DFT results

crystal & space group & case & theory & remark & result \\
\hline
Ca2Mg2ZrSi3O12 & I41/acd & - & r2SCAN & - & G 92 GPa; E-modulus 233 GPa \\
NdLuO3 & Pnma & - & r2SCAN & 4f moments left out & net magnetic moment μ 0.00 μB/atom \\
AgZrO3 & P-1 & - & r2SCAN & the magnetic order is undecided & net magnetic moment μ 0.00 μB/atom \\
Sc4TaC4 (601) surface & C2/m, #12 & - & PBEsol & - & surface energy 1.82 J/m2 \\
Rb2Mo3Tc3Sb3Se3 & P-6, #174 & - & r²SCAN+rVV10 & - & net magnetic moment μ 0.00 μB/atom \\
Mn2TaSi & Fm-3m, #225 & - & r²SCAN+rVV10 & - & cell volume per atom 12.3 Å3/atom \\
ZnSiO3 ilmenite & - & sodium interstitial & r²SCAN, against HSE06's band edges & - & donor ionisation energy (EC − ED) 0.23 eV; trap depth of the deepest defect level, relative to the nearest band edge 0.23 eV \\
Sc3RhO6 (0001) surface & R-3, #148 & - & r2SCAN & - & surface energy 1.57 J/m2 \\
NiCuGe2 (102) surface & Pmma, #51 & without spin polarization & r2SCAN & - & surface energy 1.02 J/m2 \\
KTh2Ga2Ge2N2 & R-3m & - & r²SCAN+rVV10 & - & cell volume per atom 23.2 Å3/atom \\
NaMgAl13Te20 (10-1) surface & P1, #1 & - & r²SCAN+rVV10 & - & surface energy 0.28 J/m2 \\
KBC7 & Pmmm, #47 & - & r2SCAN & - & G 69 GPa; E-modulus 170 GPa \\
PbAsO2Cl & P212121, #19 & - & r2SCAN & - & ρ 5.80 g/cm^3; energy relative to competing phases -3 meV per atom; cohesive energy per atom 3.91 eV atom⁻¹ \\
Pd4Pt4BiS & I4/mmm, #139 & - & r2SCAN & - & cell volume per atom 16.9 Å3/atom \\
Cs3Ga2AsSe3 & Pnma & - & r²SCAN+rVV10 & - & bulk modulus 20 GPa \\
Na2GaIO6 & P21/c, #14 & - & r2SCAN & - & cell volume per atom 10.6 Å3/atom \\